Calculated properties

AM05 gives SnSi7 (space group P3m1) a volume of 21.6 Å³ per atom.